Computed values

Formula	Symmetry	System	Functional	Remark	Result
first intermediate in the aqueous cleavage of the Si-O bond of SiF3-OGa(OH)2(H2O) (a cluster model of a silicate of Ga) by OH⁻	-	3 further explicit waters, etchant at 1 mol/L, associative path; at this point: adduct	ωB97M-V/SMD//B3LYP-D4	-	Wiberg bond order (WBO) of the silicon–oxygen bond to the leaving group 0.82; intrinsic atomic orbital (IAO) charge on the Si center 2.01 e; IAO partial charge of the leaving oxygen atom -1.03 e
bixbyite (Ia-3) In2O3 with a hydroxylated (111) face carrying bridging OH at an areal density of 3.4 nm⁻²	-	Cl atom (bonded to In of the surface; accepting an H bond from O) of reacted HCl (split into Cl (on In) and H (on O)), 0.56 nm⁻² coverage	r2SCAN ΔSCF on r2SCAN+rVV10 geometries	not checked against measurements; other products may be lower	ΔBE(Cl 2p3/2) vs. Cl bonded to H in HCl(g) -4.53 eV; initial-state term of ΔEB(Cl 2p3/2) relative to Cl attached to H in HCl gas -1.68 eV; core-hole screening part of the Cl 2p3/2 CLS relative to Cl bonded to H in an isolated HCl molecule -2.85 eV
F- and NH-bearing amorphous Si3N4, restructured, with 6.9 HF/nm² adsorbed	-	lateral cell area of 1.16 nm²	r2SCAN+rVV10	a rebuilt layer, which a real surface needn't reach; one patch of a glass that a learned potential made	mean net atomic charge (Bader) before modification, surface N that gains 1 added H neighbours -2.31 e; post-modification mean Bader charge of surface N bound to 1 added H -1.87 e; initial mean bond distance to back-bonded Si neighbors, intact bonds, for surface N that takes up 1 added H 1.745 angstrom; post-modification average N–Si back-bond distance (unbroken bonds) at surface N sites with 1 added H 1.706 angstrom
hydroxylated monoclinic-phase HfO2(-111) at 2.3 terminal plus 2.3 bridging OH per nm²	-	reaction O-H* + SiH4 → O-SiH3* + H2 (first ligand exchange), periodic cell with a 1.31 nm² cross section	transition-state theory on r2SCAN+rVV10	this method missed its lab check on barriers; the saddle may be that of another motion	log10(r/s⁻¹) per free site from the gas at 1 Torr and 100 °C -0.1; log10(r/s⁻¹) per free site from the gas at 1 Torr and 200 °C 0.2; log10(r/s⁻¹) per free site from the gas at 1 Torr and 300 °C 0.3; log10(r/s⁻¹) per free site from the gas at 1 Torr and 400 °C 0.5; log10 of the rate constant (s⁻¹) for reaction from the adsorbed state at 100 °C 6.3; log10 of the rate constant (s⁻¹) for reaction from the adsorbed state at 200 °C 7.7
bare (0001) surface of α-Al2O3	-	ordered monolayer of the carboxylic acid C7H5F9O2 (R-COOH → RCOO* + H*, R = 1H,1H,2H,2H-perfluorohexyl, H* on a surface anion)	BEEF-vdW on rev-vdW-DF2 geometries	this kind of calculation missed its lab check; at one density or more, includes a rearrangement of the surface; at one density or more, a surface atom has sunk, which raises the work function, and another form may be as low	most stable coverage by energy per molecule (among 2.04, 2.56 and 3.41) 3.41 molecules/nm²
hafnium monocarbide	Fm-3m	(1 1 1) surface, 16.1 Å slab cleaved between layers 1.34 Å apart to expose Hf and C on opposite faces, positions optimized in the 1×1 cell, hafnium lying 0.67 Å below the highest atom of the carbon face	DFT-r2SCAN	r2SCAN probably overstates the clean faces' magnetism; may depend on the slab's thickness	vertical shift from the bulk lattice site (positive towards the vacuum) -0.09 angstrom; in-plane shift Δr∥ from the bulk lattice site 0.00 angstrom; net Bader charge 1.92 e; shortest Hf-C interatomic distance 2.009 angstrom; atomic magnetic moment 0.01 μB
hexagonal gallium(III) nitride	-	manganese dopant on a gallium site neighboring a nitrogen-site vacancy, net magnetization 4 μB (q = +3), 3 μB (q = +2)	HISS	-	ΔQ in the one-dimensional configuration coordinate diagram (+3/+2) 3.68 amu^½ Å; largest single-atom relaxation between charge states +3 and +2 0.24 angstrom
hydroxylated α-cristobalite SiO2(101) (single silanols, 4.9 OH/nm²)	-	band of the bend of OH bonded to Si (mixed with the Si-O stretch of OH bonded to Si; motion of the slab's own bonds; 4 modes per cell) at the reacting site before the step O-H* + HfCp2Cl2 → O-Hf(C5H5)2Cl* + HCl, lateral cell size 1.6 nm²	DFT-PBEsol	such values missed their lab check in r2SCAN+rVV10	harmonic freq. (intensity-weighted avg.) 992 1/cm
wurtzite AlN	P63mc	Ga on Al's site next to a vacancy of N, charge +2, spin 1/2, about Cs symmetry, nucleus: Al with 4 N at 1.88 to 1.89 Å, 3.13 Å from the atom with the most spin	DD-PBE0 on HSE06 geometries	-	quadrupole coupling constant CQ(²⁷Al) 0.82 MHz; spin-up minus spin-down electron count in the atom's Voronoi cell 0.004 electrons
TaC	Fm-3m	S trapped at a vacancy of C, S next to 6 Ta and 12 C	r2SCAN+rVV10 on rescaled r2SCAN geometries	not checked against measurements; the small cell strains the interstitial, raising its energy	ZPE-uncorrected E_bind(S_i–vacancy) with attraction taken as positive 6.00 eV; S–vacancy binding energy (relative to interstitial S, positive for attraction, with r2SCAN ZPE correction) 6.00 eV
Ruddlesden–Popper (RP) compound Sr4Sn3O10	-	stress-free P21/c structure, axes of the undistorted Ruddlesden-Popper cell, a ≤ b	r2SCAN+rVV10	not checked against measurements; the Ruddlesden-Popper cell can't hold tilts that may lower it	⟨B–X–B⟩ angle (B = octahedral cation, X = bridging anion) 159.9 °; greatest deviation of any interaxial angle from 90° 0.2 °
Ru at the fcc Rh Σ7 (321)[-111] symmetric tilt GB	-	1 solute atom per 0.81 nm²	DFT-PBEsol	only its sign in r2SCAN was checked against measurements	Rice-Wang strengthening energy per solute atom (positive = strengthening, negative = embrittling), solute in its most stable site on either fracture surface -0.05 eV